Simulation summary

Ga2TlNaCl8 (R-3) was studied in DFT-HSE06, where its theoretical band gap equals 6.21 eV. Ta3InO9 (Pnma) was studied in DFT-HSE06, where its theoretical band gap equals 3.84 eV. NbK2I8 (C2/m) was studied in r²SCAN+rVV10, where its theoretical band gap equals 0.00 eV. Within DFT-HSE06, PdPuO4 (P21/c) is found to have a theoretical band gap of 1.80 eV. C19H11N3 (P-1) was studied in DFT-HSE06, where its theoretical band gap equals 2.47 eV. SnSc6Ge2Se3 (C2/m) was studied in DFT-HSE06, where its theoretical band gap equals 0.00 eV. AuLaS2 (Pbcm) was studied in DFT-r2SCAN, where its theoretical band gap equals 1.60 eV. Within r²SCAN+rVV10, ThCs2Br6 (P-3m1) is found to have a theoretical band gap of 4.37 eV. Tl2U3WO12 (P-1) was studied in DFT-HSE06, where its theoretical band gap equals 2.86 eV. K4AuBr2Cl (P2/m) was studied in DFT-HSE06, where its theoretical band gap equals 3.82 eV. Within r²SCAN+rVV10, SmPr2Na3Se6 (C2/m) (remark: 4f levels left out) is found to have a theoretical band gap of 2.08 eV. Within DFT-r2SCAN, Ga3Zr5Hf (P6_3/mcm) is found to have a theoretical band gap of 0.00 eV. IrY2B6 (Pbam) was studied in DFT-r2SCAN, where its theoretical band gap equals 0.00 eV. Fr2K(CO3)2 (C2/m) was studied in DFT-r2SCAN, where its theoretical band gap equals 0.00 eV. In3SbTe2 (P-3m1) was studied in DFT-HSE06, where its theoretical band gap equals 0.00 eV. Within DFT-r2SCAN, NiCuSe3 (C2/m) is found to have a theoretical band gap of 0.00 eV. YMn2S4 (P-1) was studied in DFT-HSE06, where its theoretical band gap equals 1.08 eV. Within DFT-HSE06, CuHgSeCl (Pbam) is found to have a theoretical band gap of 1.57 eV. Within DFT-r2SCAN, K6P6O18·3H2O (P2_1/m) is found to have a theoretical band gap of 5.81 eV. Within DFT-r2SCAN, Rb3ScO3 (C2/m) is found to have a theoretical band gap of 3.13 eV. SrPF7 (P-1) was studied in DFT-HSE06, where its theoretical band gap equals 9.16 eV. Al2NiCa (Cmcm) was studied in DFT-r2SCAN, where its theoretical band gap equals 0.00 eV. AlLa3Ge3 (Imm2) was studied in DFT-r2SCAN, where its theoretical band gap equals 0.00 eV. AgYO3 (Pbcm) was studied in DFT-HSE06, where its theoretical band gap equals 2.99 eV.